HSE06 hybrid DFT run on CoPtNi3Al3 (space group Pm), neutral antisite aluminum on the nickel sublattice (site 2 of 3), supercell size: 24 atoms finished: average DOS within approximately ±0.4 eV of the Fermi level = 0.304 states/eV per atom
rVV10 run on Mg2NiBr6 (space group C2/m), free-standing 2D crystal, layer number N = 1 finished: conduction-band effective mass = 2.38 m₀
SCAN+rVV10 run on zinc-blende InAs (space group F-43m), tungsten replacing indium, substitution level 1/16 (remark: doubtful: it includes the strain energy of another functional's geometry) finished: substitution energy E_sub = 3.51 eV
HSE06 hybrid DFT run on Pb3CdSSe3(010) surface (space group Cm), 8.4 Å thick layer finished: surface energy γ = 0.19 J/m²
r2SCAN meta-GGA run on NbCo(10-10) surface (space group P63/mmc), 8.6 Å thick layer finished: work function φ = 4.36 eV
HSE12s run on Y3Zn2Ga (space group P4/mmm), neutral oxygen interstitial defect, supercell size: 24 atoms finished: average DOS within approximately ±0.4 eV of the Fermi level = 0.545 states/eV per atom
DFT (PBEsol) run on ScHfRhCo (space group F-43m), (110) surface, 11.2 Å film finished: surface energy γ = 1.73 J/m²
DFT-LDA run on AsP3 (space group Cm), sheet, 2 layers (remark: doubtful) finished: ionization potential = 5.87 eV